Simulation summary

| Compound | Symmetry | System | Method | Result |
|---|---|---|---|---|
| Zn3CdSe4 | P-43m | - | PBE+D3(BJ) | maximum zone-centre vibrational frequency of the computational cell 229.1 cm-1; energy relative to the composition-weighted average of CdSe and ZnSe in their F-43m forms 6.832 meV per atom |
| HfZrSiGeO8 | I-4m2, no. 119 | - | DFT (PBE) | maximum zone-centre vibrational frequency of the computational cell 934.9 cm-1 |
| TiSnF8 | Cmmm | - | PBE+D3(BJ) | maximum zone-centre vibrational frequency of the computational cell 694.0 cm-1; modulus of rigidity (Hill average) 39.29 GPa; Hill Young's modulus EH 92.56 GPa; Hill-averaged Poisson ratio 0.178 |
| Y4P2Se3 | P-6m2 | - | PET-MAD-S 1.6 (machine-learned potential) | maximum zone-centre vibrational frequency of the computational cell 251.9 cm-1 |
| Nb2Cd3Sb3P | R3m | - | PET-OMAD-S (machine-learned potential) | maximum zone-centre vibrational frequency of the computational cell 427.0 cm-1 |
| Bi2O2IBr | Pmn2_1, no. 31 | - | SevenNet-0 (machine-learned potential) | maximum zone-centre vibrational frequency of the computational cell 487.4 cm-1 |
| W3Se4S2 | - | isolated sheet | GFN1-xTB (tight binding) | maximum zone-centre vibrational frequency of the computational cell 406.7 cm-1 |
| Pt2Se3S | - | isolated sheet | PET-OMat-S (machine-learned potential) | maximum zone-centre vibrational frequency of the computational cell 296.4 cm-1 |
| BiSb3O4Br4 | I4mm | - | SevenNet-l3i5+D3(BJ) (machine-learned potential) | maximum zone-centre vibrational frequency of the computational cell 498.2 cm-1; energy relative to the composition-weighted average of BiOBr and SbOBr in their P4/nmm forms -14.24 meV per atom |
| CaAu2O4 | I4_1/a, no. 88 | - | DFT (PBEsol) | maximum zone-centre vibrational frequency of the computational cell 622.6 cm-1 |
| ilmenite-type ZnGeO3 | R-3, no. 148 | - | DFT (PBE) | maximum zone-centre vibrational frequency of the computational cell 651.6 cm-1 |
| SnGe3O8 | P2, no. 3 | - | DFT (PBEsol) | maximum zone-centre vibrational frequency of the computational cell 767.5 cm-1; energy relative to the composition-weighted average of SnO2 and GeO2 in their Pbcn forms 23.50 meV per atom |
| 3C-GaP | - | - | SevenNet-l3i5 (machine-learned potential) | maximum zone-centre vibrational frequency of the computational cell 325.9 cm-1 |
| CdZn3S4 | Amm2, no. 38 | - | DFT (PBEsol) | maximum zone-centre vibrational frequency of the computational cell 346.7 cm-1 |
| SrTiO3 | R3m, no. 160 | - | r2SCAN meta-GGA | maximum zone-centre vibrational frequency of the computational cell 843.1 cm-1 |
| CoPt2CuAl8 | Cmmm, no. 65 | - | PET-OMat-S (machine-learned potential) | maximum zone-centre vibrational frequency of the computational cell 379.5 cm-1 |